DFT results

We ran r2SCAN on monoclinic Al6As4SbP (#8) (remark: doubtful: it includes the strain energy of another functional's geometry) and found that its energy of mixing from Al3As2Sb and Al3As2P in the Imm2 structure is 10.01 meV/atom.